With ωB97M-V/SMD//B3LYP-D4, we obtain for the aqueous cleavage of the Si-N bond of Si(OH)3-NHSiH3 (a cluster model of silicon nitride) by F⁻ (6 further explicit waters, etchant at 1 mol/L, associative path) (remark: this method missed its lab check) a G(product complex) − G(separated reactants) at 25 °C of -12.8 kJ mol⁻¹.
With r²SCAN-D4/SMD//B3LYP-D4, we obtain for the Ge–Ge bond-breaking reaction of N(CH₃)₄⁺/OH⁻ with Ge(OH)₃-GeH₃, a cluster model for germanium, in water (3 further explicit waters, etchant at 1 mol/L, its parts already together, associative path) (remark: this method missed its lab check) a G(product complex) − G(separated reactants) at 25 °C of -6.1 kJ mol⁻¹.
Calculations on the breaking of the silicon–germanium bond of Si(OH)₃-GeH₃, a cluster mimicking SiGe, by the F⁻ anion with the NH₄⁺ cation in water (3 further explicit waters, etchant at 1 mol/L, its parts already together, associative path) with ωB97M-V/C-PCM//B3LYP-D4 (remark: this method missed its lab check) yield a G(product complex) − G(separated reactants) at 25 °C of -74.2 kJ mol⁻¹.
With ωB97M-V/SMD//B3LYP-D4, we obtain for the aqueous cleavage of the Si-O bond of Si(OH)3-OGe(OH)3 (a cluster model of SiGe's oxide) by HF with HCl (3 further explicit waters, etchant at 1 mol/L, its parts already together, associative path) (remark: this method missed its lab check) a G(product complex) − G(separated reactants) at 25 °C of -7.2 kJ mol⁻¹.
Calculations on the aqueous cleavage of the Zn-O bond of Zn(OH)(H2O)2-OGa(OH)2(H2O) (a cluster model of an oxide of In, Ga, Zn or Sn, such as IGZO or ITO) by acid hydrolysis with H3O⁺ (3 further explicit waters, etchant at 1 mol/L, hydrolysis) with ωB97M-V/SMD//B3LYP-D4 (remark: this method missed its lab check; includes the metal's uptake of water; the metal may hold too few waters; forms with a further bridge, which can be much lower, were left out) yield a G(product complex) − G(separated reactants) at 25 °C of -46.2 kJ mol⁻¹.
With ωB97M-V/SMD//B3LYP-D4, we obtain for the aqueous cleavage of the Sn-O bond of Sn(OH)3-OZn(OH)(H2O)2 (a cluster model of an oxide of In, Ga, Zn or Sn, such as IGZO or ITO) by oxalic acid (3 further explicit waters, etchant at 1 mol/L, a path on which the metal first binds the new group) (remark: this method missed its lab check; includes the metal's uptake of water; the metal may hold too few waters; forms with a further bridge, which can be much lower, were left out) a G(product complex) − G(separated reactants) at 25 °C of -175.0 kJ mol⁻¹.
Calculations on HF₂⁻-mediated Si–O bond scission in the SiO₂ model cluster Si(OSiH₃)F₂-OSiH₃ in water (1 further explicit water, etchant at 1 mol/L, associative path) with PBE0-D3(BJ)/SMD//B3LYP-D4 (remark: this method missed its lab check; with so few waters the separated reactants lie too high, so the etchant seems too reactive) yield a G(product complex) − G(separated reactants) at 25 °C of -3.5 kJ mol⁻¹.
With ωB97M-V/C-PCM//B3LYP-D4, we obtain for the H₂SO₄-promoted aqueous-phase hydrolysis of the Si-O linkage in the SiF₃-OSiH₃ cluster representing SiO₂ (3 further explicit waters, etchant at 1 mol/L, its parts already together, associative path) (remark: this method missed its lab check) a G(product complex) − G(separated reactants) at 25 °C of 34.7 kJ mol⁻¹.